Calculated properties

a (302)-oriented pyrite platinum dinitride surface was studied in r²SCAN (remark: perhaps lowered by a distortion), where its surface energy σ equals 2.44 J/m².
Within r2SCAN+U, scaled to measurement, calcium lead aluminum fluoride (Ca₂PbAlF₉) in P1̄ is found to have a Mn²⁺ emission energy (r2SCAN+U) of 2.38 eV.
Within r²SCAN, K2Mn2C12O12·2H2O in P21/c is found to have a density of 2.44 g/cm3, an energy relative to competing phases of 123 meV atom⁻¹ and an E_coh of 5.49 eV/atom.
Within the study of doping limits (r2SCAN, against HSE06's band edges), ordered AgIn₀.₅Al₀.₅Te₂ in I4̄ is found to have an E_CBM − E_pin for n-type doping of 0.39 eV, a p-type pinning energy relative to the VBM of -0.09 eV and a min(n-type doping limit below CBM, p-type doping limit above VBM) of -0.09 eV.
The (001) surface of Hf2Be2In in P4/mbm was studied in r²SCAN, where its surface energy σ equals 2.32 J/m².
Within r2SCAN+U, manganese vanadium oxide (MnVO₄) in Imma is found to have a density of 4.46 g/cm3 and an energy relative to competing phases of 5 meV atom⁻¹.
The (011) surface of Ag2HgSe2 in P21/c was studied in r2SCAN+rVV10, where its surface energy σ equals 0.42 J/m².
ordered Sr₄In₀.₅Al₅.₅O₁₂Se in P4̄ was studied in HSE, where its theoretical bandgap energy equals 3.89 eV.
Within r²SCAN, a (110)-oriented ordered CuInSe₀.₅S₁.₅ surface in C2 is found to have a surface energy σ of 0.48 J/m².
Within r2SCAN+rVV10, scandium iridium antimonide (Sc₆IrSb₂) in P6̄2m is found to have a V/N of 22.2 Å³/atom.
Within r²SCAN, the (101̄) facet of calcium zinc beryllium oxide (Ca₈Zn₇BeO₁₆) in Cm is found to have a surface energy σ of 0.99 J/m².
Within r²SCAN, a (103)-oriented zinc indium telluride surface in I4̄ is found to have a surface energy σ of 0.40 J/m².
tin selenide (Sn₅Se₄) in P2₁/c was studied in r2SCAN+rVV10, where its magnetic moment equals 0.00 μB/atom.
Within r2SCAN+rVV10, a (111̄)-oriented intermetallic Nb₃Mo₇ surface in C2/m is found to have a vacuum work function of 3.96 eV.
Within r²SCAN, Na2Au5Sn3 in P-4m2 is found to have a density of 9.96 g/cm3, an energy relative to competing phases of 68 meV atom⁻¹, an E_coh of 3.12 eV/atom and a density of states at the Fermi level of 0.37 per eV per atom.
strontium orthogermanate in I4/mmm was studied in r2SCAN+U, where its magnetic moment equals 0.00 μB/atom.
Pt3Te2 in P-3m1 was studied in r²SCAN, where its V/N equals 23.9 Å³/atom.
indium tin oxide (InSnO₂) in R3̄m was studied in r2SCAN+rVV10, Reuss's bound at 300 K, where its bulk modulus in the Reuss approximation at T = 300 K from the r2SCAN meta-GGA equals 118.1 GPa.
Within r²SCAN, TaSi in Immm is found to have a theoretical bandgap energy of 0.00 eV.
Within r²SCAN, platinum indium gallium oxide (PtIn₆Ga₂O₈) in Fm3̄m is found to have an E_f of -1.67 eV/atom.
Within r²SCAN, intermetallic Zr₄V₄Ni₃Ru in Amm2 is found to have a density of 7.53 g/cm3, an energy relative to competing phases of 60 meV atom⁻¹, an E_coh of 5.44 eV/atom and a density of states at the Fermi level of 0.78 per eV per atom.
a (010)-oriented BeGe₂N₄Zn surface in Pc was studied in r²SCAN, where its surface energy σ equals 1.97 J/m².
Within r²SCAN, the (0001) facet of lanthanum nickel germanide (LaNi₃Ge₂) in P6₃/mmc (remark: on the La side of (0001), nearest to La) is found to have a DFT-r2SCAN reaction barrier for H₂ dissociation starting from the free molecule and clean surface of 0.09 eV and a r²SCAN transition state energy for dissociative chemisorption of H₂ of 0.09 eV.
intermetallic Ba₄Pd₃ in C2/m was studied in r²SCAN, where its density equals 5.76 g/cm3, its energy relative to competing phases equals 16 meV atom⁻¹, its E_coh equals 3.44 eV/atom and its density of states at the Fermi level equals 0.40 per eV per atom.
Within r²SCAN, a (011)-oriented Bi₃Li₃O₁₀Si₂ surface in Pc is found to have a surface energy σ of 0.57 J/m².
Within r2SCAN+rVV10, intermetallic Mg₆PdIn₃ in P2₁/m is found to have a bulk modulus of 51 GPa.
Within LDA, a (101̄0)-oriented AlCZr₂ MAX phase surface is found to have a vacuum work function of 3.67 eV.
ordered In₀.₅Al₀.₅Te in I4/mcm was studied in HSE, where its theoretical minimum vertical gap between the valence and conduction bands equals 0.38 eV and its theoretical fundamental gap including spin–orbit effects equals 0.27 eV.
Within r²SCAN, Y4Pt3Si in Pmm2 is found to have a V/N of 22.3 Å³/atom.
Within HSE06, as a correction to r2SCAN+rVV10, a (110)-oriented chalcopyrite cadmium silicon diarsenide surface is found to have a HSE06-calculated ionization energy (IE) of 5.31 eV and an electron affinity (EA) from the HSE06 hybrid functional of 3.99 eV. In the lab, CdSiAs2 (chalcopyrite, I-42d) shows an electron affinity of 3.85 eV.
A dilute Sn solute in TiFe in Pm-3m was studied in r²SCAN, where its solution energy of Sn on the Fe site equals 1.25 eV, its enthalpy of solution of Sn substituting for Fe at the solubility limit equals 2.14 eV, its Sn_Fe defect relaxation volume ΔV_rel equals 12.7 Å3 and its binding energy E_bind of the Sn–vacancy pair (Sn on the Fe sublattice) equals 0.22 eV.
sodium zinc sulfide (Na₂Zn₂S₃) in P2₁/c was studied in r2SCAN+rVV10, where its V/N equals 21.0 Å³/atom.